gas-phase insertion reaction of GeH2 with TaI5 giving Ta(GeH2I)I4; collision theory for hard spheres 5 Å across (remark: not checked against measurements; no saddle was found, and the real rate may be far lower; one step's saddle wasn't found in DFT; may be far slower at low pressure); upper-bound log₁₀[k_∞(100 °C)/(cm³ molec⁻¹ s⁻¹)]: -9.6; upper-bound log₁₀[k_∞(200 °C)/(cm³ molec⁻¹ s⁻¹)]: -9.5; upper-bound log₁₀[k_∞(300 °C)/(cm³ molec⁻¹ s⁻¹)]: -9.5; upper-bound log₁₀[k_∞(400 °C)/(cm³ molec⁻¹ s⁻¹)]: -9.4
gas-phase reaction Sc(NH2)2Br + NH3 → Sc(NH2)3 + HBr; collision-limit rate theory on PW6B95-D3(BJ)//ωB97X-D3(BJ) (remark: the same calculation in ωB97M-V missed its lab check on rates; no saddle was found, and the real rate may be far lower; the pair may be trapped as a complex); upper-bound log₁₀[k_∞(100 °C)/(cm³ molec⁻¹ s⁻¹)]: -27.7; upper-bound log₁₀[k_∞(200 °C)/(cm³ molec⁻¹ s⁻¹)]: -23.8; upper-bound log₁₀[k_∞(300 °C)/(cm³ molec⁻¹ s⁻¹)]: -21.2; upper-bound log₁₀[k_∞(400 °C)/(cm³ molec⁻¹ s⁻¹)]: -19.4
gas-phase ligand transfer BH(CH3)2 + BH3 → BH2CH3 + BH2CH3; collision-limit rate theory on ωB97M-V//ωB97X-D3(BJ) (remark: not checked against measurements; no saddle was found, and the real rate may be far lower; the pair may be trapped as a complex); upper-bound log₁₀[k_∞(100 °C)/(cm³ molec⁻¹ s⁻¹)]: -9.2; upper-bound log₁₀[k_∞(200 °C)/(cm³ molec⁻¹ s⁻¹)]: -9.2; upper-bound log₁₀[k_∞(300 °C)/(cm³ molec⁻¹ s⁻¹)]: -9.2; upper-bound log₁₀[k_∞(400 °C)/(cm³ molec⁻¹ s⁻¹)]: -9.1
the gas-phase oxidative addition NbHCp2 + SiH2Cl2 → NbH2(SiHCl2)Cp2; collision theory for hard spheres 5 Å across (remark: not checked against measurements; no saddle was found, and the real rate may be far lower; needs a change of spin, so may be far slower; may be far slower at low pressure); log₁₀ k_∞ at 100 °C (upper limit, singlet PES, k_∞ in cm³ molec⁻¹ s⁻¹): -9.6; log₁₀ k_∞ at 200 °C (upper limit, singlet PES, k_∞ in cm³ molec⁻¹ s⁻¹): -9.5; log₁₀ k_∞ at 300 °C (upper limit, singlet PES, k_∞ in cm³ molec⁻¹ s⁻¹): -9.5; log₁₀ k_∞ at 400 °C (upper limit, singlet PES, k_∞ in cm³ molec⁻¹ s⁻¹): -9.4
protolytic ligand substitution of GaF3(g) with HN(CH3)2(g) that produces Ga(N(CH3)2)F2(g) and releases HF(g); collision-limit rate theory on PW6B95-D3(BJ)//ωB97X-D3(BJ) (remark: the same calculation in ωB97M-V missed its lab check on rates; no saddle was found, and the real rate may be far lower; the pair may be trapped as a complex); upper-bound log₁₀[k_∞(100 °C)/(cm³ molec⁻¹ s⁻¹)]: -13.2; upper-bound log₁₀[k_∞(200 °C)/(cm³ molec⁻¹ s⁻¹)]: -12.5; upper-bound log₁₀[k_∞(300 °C)/(cm³ molec⁻¹ s⁻¹)]: -12.1; upper-bound log₁₀[k_∞(400 °C)/(cm³ molec⁻¹ s⁻¹)]: -11.7
abstraction AlH(CH3)2(g) + Br(g) → Al(CH3)2(g) + HBr(g); collision-limit rate theory on PBE0-D3(BJ)//ωB97X-D3(BJ) (remark: no saddle was found, and the real rate may be far lower; the pair may be trapped as a complex); upper-bound log₁₀[k_∞(100 °C)/(cm³ molec⁻¹ s⁻¹)]: -9.4; upper-bound log₁₀[k_∞(200 °C)/(cm³ molec⁻¹ s⁻¹)]: -9.4; upper-bound log₁₀[k_∞(300 °C)/(cm³ molec⁻¹ s⁻¹)]: -9.3; upper-bound log₁₀[k_∞(400 °C)/(cm³ molec⁻¹ s⁻¹)]: -9.3
gas-phase abstraction MoH2(EtCp)2 + O → MoH(EtCp)2 + OH; collision theory for hard spheres 5 Å across (remark: not checked against measurements; no saddle was found, and the real rate may be far lower; one step's saddle wasn't found in DFT; the pair may be trapped as a complex); upper-bound log₁₀[k_∞(100 °C)/(cm³ molec⁻¹ s⁻¹)]: -9.2; upper-bound log₁₀[k_∞(200 °C)/(cm³ molec⁻¹ s⁻¹)]: -9.2; upper-bound log₁₀[k_∞(300 °C)/(cm³ molec⁻¹ s⁻¹)]: -9.2; upper-bound log₁₀[k_∞(400 °C)/(cm³ molec⁻¹ s⁻¹)]: -9.1
gas-phase reaction RuH2Cl2 + H2 → RuH3Cl + HCl; collision-limit rate theory on PW6B95-D3(BJ)//ωB97X-D3(BJ) (remark: the same calculation in ωB97M-V missed its lab check on rates; no saddle was found, and the real rate may be far lower; a species has a lower, rearranged form; the pair may lose H2 instead; needs a change of spin, so may be far slower; a species is a high-lying singlet, not what would really form); log₁₀ k_∞ at 100 °C (upper limit, singlet PES, k_∞ in cm³ molec⁻¹ s⁻¹): -23.9; log₁₀ k_∞ at 200 °C (upper limit, singlet PES, k_∞ in cm³ molec⁻¹ s⁻¹): -20.6; log₁₀ k_∞ at 300 °C (upper limit, singlet PES, k_∞ in cm³ molec⁻¹ s⁻¹): -18.4; log₁₀ k_∞ at 400 °C (upper limit, singlet PES, k_∞ in cm³ molec⁻¹ s⁻¹): -16.9
gas-phase reaction Ti(CH3O)3Br + CH3OH → Ti(CH3O)4 + HBr; collision-limit rate theory on PBE0-D3(BJ)//ωB97X-D3(BJ) (remark: the same calculation in ωB97M-V missed its lab check on rates; no saddle was found, and the real rate may be far lower; a second search found a slower path, over a saddle); upper-bound log₁₀[k_∞(100 °C)/(cm³ molec⁻¹ s⁻¹)]: -15.6; upper-bound log₁₀[k_∞(200 °C)/(cm³ molec⁻¹ s⁻¹)]: -14.4; upper-bound log₁₀[k_∞(300 °C)/(cm³ molec⁻¹ s⁻¹)]: -13.7; upper-bound log₁₀[k_∞(400 °C)/(cm³ molec⁻¹ s⁻¹)]: -13.1
protolytic ligand substitution of IrCl(CO)3(g) with CH3CH(CH3)OH(g) that produces Ir(CH3CH(CH3)O)(CO)3(g) and releases HCl(g); collision-limit rate theory on PW6B95-D3(BJ)//ωB97X-D3(BJ) (remark: the same calculation in ωB97M-V missed its lab check on rates; no saddle was found, and the real rate may be far lower); upper-bound log₁₀[k_∞(100 °C)/(cm³ molec⁻¹ s⁻¹)]: -23.2; upper-bound log₁₀[k_∞(200 °C)/(cm³ molec⁻¹ s⁻¹)]: -20.6; upper-bound log₁₀[k_∞(300 °C)/(cm³ molec⁻¹ s⁻¹)]: -19.0; upper-bound log₁₀[k_∞(400 °C)/(cm³ molec⁻¹ s⁻¹)]: -17.8
gas-phase oxidative addition CoCp(CO) + GeH4 → CoH(GeH3)Cp(CO); collision-limit rate theory on PW6B95-D3(BJ)//ωB97X-D3(BJ) (remark: the same calculation in ωB97M-V missed its lab check on rates; no saddle was found, and the real rate may be far lower; needs a change of spin, so may be far slower; may be far slower at low pressure); log₁₀ k_∞ at 100 °C (upper limit, singlet PES, k_∞ in cm³ molec⁻¹ s⁻¹): -9.5; log₁₀ k_∞ at 200 °C (upper limit, singlet PES, k_∞ in cm³ molec⁻¹ s⁻¹): -9.5; log₁₀ k_∞ at 300 °C (upper limit, singlet PES, k_∞ in cm³ molec⁻¹ s⁻¹): -9.7; log₁₀ k_∞ at 400 °C (upper limit, singlet PES, k_∞ in cm³ molec⁻¹ s⁻¹): -10.1
oxidative addition reaction Mo(CH2CHCHCH2)2 + HCl → MoH(CH2CHCHCH2)2Cl in the gas phase; collision theory for hard spheres 5 Å across (remark: not checked against measurements; no saddle was found, and the real rate may be far lower; needs a change of spin, so may be far slower; may be far slower at low pressure); log₁₀ k_∞ at 100 °C (upper limit, singlet PES, k_∞ in cm³ molec⁻¹ s⁻¹): -9.4; log₁₀ k_∞ at 200 °C (upper limit, singlet PES, k_∞ in cm³ molec⁻¹ s⁻¹): -9.3; log₁₀ k_∞ at 300 °C (upper limit, singlet PES, k_∞ in cm³ molec⁻¹ s⁻¹): -9.3; log₁₀ k_∞ at 400 °C (upper limit, singlet PES, k_∞ in cm³ molec⁻¹ s⁻¹): -9.3
vapor-phase conversion of ZrF4 and GeH4 into ZrHF3 and GeH3F by exchange of ligands; collision-limit rate theory on PW6B95-D3(BJ)//ωB97X-D3(BJ) (remark: not checked against measurements; no saddle was found, and the real rate may be far lower); upper-bound log₁₀[k_∞(100 °C)/(cm³ molec⁻¹ s⁻¹)]: -31.4; upper-bound log₁₀[k_∞(200 °C)/(cm³ molec⁻¹ s⁻¹)]: -26.4; upper-bound log₁₀[k_∞(300 °C)/(cm³ molec⁻¹ s⁻¹)]: -23.2; upper-bound log₁₀[k_∞(400 °C)/(cm³ molec⁻¹ s⁻¹)]: -20.9
the gas-phase protolysis ReCl5 + HCOOH → Re(HCOO)Cl4 + HCl; collision-limit rate theory on r²SCAN-D4//ωB97X-D3(BJ) (remark: the same calculation in ωB97M-V missed its lab check on rates; no saddle was found, and the real rate may be far lower; strong spin-orbit coupling is left out); upper-bound log₁₀[k_∞(100 °C)/(cm³ molec⁻¹ s⁻¹)]: -10.0; upper-bound log₁₀[k_∞(200 °C)/(cm³ molec⁻¹ s⁻¹)]: -10.1; upper-bound log₁₀[k_∞(300 °C)/(cm³ molec⁻¹ s⁻¹)]: -10.2; upper-bound log₁₀[k_∞(400 °C)/(cm³ molec⁻¹ s⁻¹)]: -10.2
abstraction SiH(CH3)3(g) + Br(g) → SiH(CH2)(CH3)2(g) + HBr(g); collision-limit rate theory on ωB97M-V//ωB97X-D3(BJ) (remark: no saddle was found, and the real rate may be far lower; a second search found a slower path, over a saddle); upper-bound log₁₀[k_∞(100 °C)/(cm³ molec⁻¹ s⁻¹)]: -16.5; upper-bound log₁₀[k_∞(200 °C)/(cm³ molec⁻¹ s⁻¹)]: -14.5; upper-bound log₁₀[k_∞(300 °C)/(cm³ molec⁻¹ s⁻¹)]: -13.2; upper-bound log₁₀[k_∞(400 °C)/(cm³ molec⁻¹ s⁻¹)]: -12.3
vapor-phase protolysis Ir(hfac)(CO)2 + CH3OH -> Ir(CH3O)(CO)2 + Hhfac, Hhfac: hexafluoroacetylacetone (enol), hfac: hexafluoroacetylacetonate; collision-limit rate theory on r²SCAN-D4//ωB97X-D3(BJ) (remark: the same calculation in ωB97M-V missed its lab check on rates; no saddle was found, and the real rate may be far lower); upper-bound log₁₀[k_∞(100 °C)/(cm³ molec⁻¹ s⁻¹)]: -26.5; upper-bound log₁₀[k_∞(200 °C)/(cm³ molec⁻¹ s⁻¹)]: -22.5; upper-bound log₁₀[k_∞(300 °C)/(cm³ molec⁻¹ s⁻¹)]: -19.8; upper-bound log₁₀[k_∞(400 °C)/(cm³ molec⁻¹ s⁻¹)]: -18.0
gas-phase reaction NbH3F2 + H2 → NbH4F + HF; collision-limit rate theory on CCSD(T)//ωB97X-D3(BJ) (remark: the same calculation in ωB97M-V missed its lab check on rates; no saddle was found, and the real rate may be far lower); upper-bound log₁₀[k_∞(100 °C)/(cm³ molec⁻¹ s⁻¹)]: -38.3; upper-bound log₁₀[k_∞(200 °C)/(cm³ molec⁻¹ s⁻¹)]: -31.7; upper-bound log₁₀[k_∞(300 °C)/(cm³ molec⁻¹ s⁻¹)]: -27.5; upper-bound log₁₀[k_∞(400 °C)/(cm³ molec⁻¹ s⁻¹)]: -24.5
gas-phase reaction ZrH2Cl2 + H2 → ZrH3Cl + HCl; collision-limit rate theory on CCSD(T)//ωB97X-D3(BJ) (remark: the same calculation in ωB97M-V missed its lab check on rates; no saddle was found, and the real rate may be far lower); upper-bound log₁₀[k_∞(100 °C)/(cm³ molec⁻¹ s⁻¹)]: -38.0; upper-bound log₁₀[k_∞(200 °C)/(cm³ molec⁻¹ s⁻¹)]: -31.7; upper-bound log₁₀[k_∞(300 °C)/(cm³ molec⁻¹ s⁻¹)]: -27.6; upper-bound log₁₀[k_∞(400 °C)/(cm³ molec⁻¹ s⁻¹)]: -24.7
gas-phase protolysis Ir(acac)(cod) + CH3CH(CH3)OH → Ir(CH3CH(CH3)O)(cod) + Hacac, Hacac: acetylacetone (enol), acac: acetylacetonate, cod: 1,5-cyclooctadiene; collision-limit rate theory on PBE0-D3(BJ)//ωB97X-D3(BJ) (remark: the same calculation in ωB97M-V missed its lab check on rates; no saddle was found, and the real rate may be far lower); upper-bound log₁₀[k_∞(100 °C)/(cm³ molec⁻¹ s⁻¹)]: -27.3; upper-bound log₁₀[k_∞(200 °C)/(cm³ molec⁻¹ s⁻¹)]: -23.4; upper-bound log₁₀[k_∞(300 °C)/(cm³ molec⁻¹ s⁻¹)]: -20.9; upper-bound log₁₀[k_∞(400 °C)/(cm³ molec⁻¹ s⁻¹)]: -19.2
gas-phase ligand exchange Hf(N(CH3)2)4 + Al(CH3)3 → Hf(N(CH3)2)3(CH3) + Al(N(CH3)2)(CH3)2; collision-limit rate theory on PBE0-D3(BJ)//ωB97X-D3(BJ) (remark: not checked against measurements; no saddle was found, and the real rate may be far lower; one step's saddle wasn't found in DFT; the pair may be trapped as a complex); upper-bound log₁₀[k_∞(100 °C)/(cm³ molec⁻¹ s⁻¹)]: -10.7; upper-bound log₁₀[k_∞(200 °C)/(cm³ molec⁻¹ s⁻¹)]: -10.4; upper-bound log₁₀[k_∞(300 °C)/(cm³ molec⁻¹ s⁻¹)]: -10.2; upper-bound log₁₀[k_∞(400 °C)/(cm³ molec⁻¹ s⁻¹)]: -10.0
vapor-phase conversion of Sc(C2H5)Cl2 and Zn(C2H5)2 into Sc(C2H5)2Cl and Zn(C2H5)Cl by exchange of ligands; collision-limit rate theory on PW6B95-D3(BJ)//ωB97X-D3(BJ) (remark: not checked against measurements; no saddle was found, and the real rate may be far lower); upper-bound log₁₀[k_∞(100 °C)/(cm³ molec⁻¹ s⁻¹)]: -18.3; upper-bound log₁₀[k_∞(200 °C)/(cm³ molec⁻¹ s⁻¹)]: -16.5; upper-bound log₁₀[k_∞(300 °C)/(cm³ molec⁻¹ s⁻¹)]: -15.3; upper-bound log₁₀[k_∞(400 °C)/(cm³ molec⁻¹ s⁻¹)]: -14.4
gas-phase reaction Sn(NH2)2Cl2 + NH3 → Sn(NH2)3Cl + HCl; collision-limit rate theory on PBE0-D3(BJ)//ωB97X-D3(BJ) (remark: the same calculation in ωB97M-V missed its lab check on rates; no saddle was found, and the real rate may be far lower); upper-bound log₁₀[k_∞(100 °C)/(cm³ molec⁻¹ s⁻¹)]: -21.3; upper-bound log₁₀[k_∞(200 °C)/(cm³ molec⁻¹ s⁻¹)]: -18.8; upper-bound log₁₀[k_∞(300 °C)/(cm³ molec⁻¹ s⁻¹)]: -17.1; upper-bound log₁₀[k_∞(400 °C)/(cm³ molec⁻¹ s⁻¹)]: -15.9